Calculated properties

Compound  Space group  Case  Functional  Result
Ru2RhPt  P2/m, No. 10  under an applied pressure of 5 GPa  revTPSS  density of states N(E) averaged over approximately E_F ± 0.2 eV 1.149 states/eV per atom; Fermi-surface average of v_F 4.664 10⁵ m/s
Ti3Ni3GeSi2  P-62m  at 12 GPa  DFT-PBE  density of states N(E) averaged over approximately E_F ± 0.2 eV 0.589 states/eV per atom
CuGaSSe  -  nanosheet  PW91  density of states N(E) averaged over approximately E_F ± 0.2 eV 0.641 states/eV per atom
Fe2CoPd  P4/mmm  -4.5% biaxial strain in the (001) plane, other dimensions held  DFT-PBEsol  density of states N(E) averaged over approximately E_F ± 0.2 eV 0.855 states/eV per atom; Fermi-surface average of v_F 3.126 10⁵ m/s; spin polarisation of the electronic states near the Fermi level -56.10 %; maximum local spin moment 2.722 μ_B
Zn4ZrP2As2  P4/mmm, No. 123  -  DFT (LDA)  density of states N(E) averaged over approximately E_F ± 0.2 eV 0.173 states/eV per atom
TaZr2P3  I4/mmm  -  revTPSS  density of states N(E) averaged over approximately E_F ± 0.2 eV 0.503 states/eV per atom
Co4AgCu3  I4/mmm, No. 139  uniaxial strain ε = +2.4% along [001]  r²SCAN+rVV10  density of states N(E) averaged over approximately E_F ± 0.2 eV 0.469 states/eV per atom; spin polarisation of the electronic states near the Fermi level -43.95 %; maximum local spin moment 1.981 μ_B
TaGe2  I4/mmm  -  DFT (LDA)  density of states N(E) averaged over approximately E_F ± 0.2 eV 0.281 states/eV per atom; Fermi-surface average of v_F 7.775 10⁵ m/s